TiN(111), with a full layer of O in the places of the next N, and H on one O in three, surface Ti atom (bonded to 3 O and H, and to Cl of the adsorbate; 0.6 Å above the adsorbate-free surface's top heavy atom) beside intact adsorbed TaCl5, coverage 1.08 per nm²
functional: PBEsol ΔSCF on r2SCAN+rVV10 geometries
remark: its lab check passed, but had no case like this; an idealized termination; a bond of the surface opens
ΔEB(Ti 2p3/2) relative to the substrate line: 1.00 eV